DFT results

Ge2SeS (R3m), electrons by r2SCAN+SOC (remark: The undoped crystal's own electrons and holes change the coefficient by 10 μV/K or more up to 10¹⁹ per cm³ at 600 K and up to 10¹⁹ at 900 K, and the second set's often at heavier doping and lower temperature too. Those values hang on the gap, and on giving electrons and holes the same relaxation time. r2SCAN usually makes a gap too narrow. HSE06 gives these bands a gap of 0.64 eV) -> Seebeck coefficient at 300 K and a carrier concentration of 1e+18 cm⁻³ -513 uV/K, Seebeck coefficient at 300 K and a carrier concentration of 1e+19 cm⁻³ -319 uV/K, Seebeck coefficient at 300 K and a carrier concentration of 1e+20 cm⁻³ -146 uV/K, Seebeck coefficient at 300 K and a carrier concentration of 1e+21 cm⁻³ -37 uV/K
BaSrTi2N4 (P4mm, No. 99), p-type conduction by HSE06+SOC -> Seebeck coefficient at 300 K and a carrier concentration of 1e+18 cm⁻³ 647 uV/K, Seebeck coefficient at 300 K and a carrier concentration of 1e+19 cm⁻³ 450 uV/K, Seebeck coefficient at 300 K and a carrier concentration of 1e+20 cm⁻³ 261 uV/K, Seebeck coefficient at 300 K and a carrier concentration of 1e+21 cm⁻³ 109 uV/K
strontium thioaluminate (Fddd, No. 70), p-type conduction by r2SCAN+SOC -> Seebeck coefficient at 300 K and a carrier concentration of 1e+18 cm⁻³ 609 uV/K, Seebeck coefficient at 300 K and a carrier concentration of 1e+19 cm⁻³ 412 uV/K, Seebeck coefficient at 300 K and a carrier concentration of 1e+20 cm⁻³ 223 uV/K, Seebeck coefficient at 300 K and a carrier concentration of 1e+21 cm⁻³ 63 uV/K
gallium arsenide, p-type conduction by r2SCAN+SOC (remark: The undoped crystal's own electrons and holes change the coefficient by 10 μV/K or more up to 10¹⁸ per cm³ at 900 K, and the second set's often at heavier doping and lower temperature too. Those values hang on the gap, and on giving electrons and holes the same relaxation time. r2SCAN usually makes a gap too narrow. HSE06 gives these bands a gap of 1.26 eV) -> Seebeck coefficient at 300 K and a carrier concentration of 1e+18 cm⁻³ 433 uV/K, Seebeck coefficient at 300 K and a carrier concentration of 1e+19 cm⁻³ 243 uV/K, Seebeck coefficient at 300 K and a carrier concentration of 1e+20 cm⁻³ 99 uV/K, Seebeck coefficient at 300 K and a carrier concentration of 1e+21 cm⁻³ 38 uV/K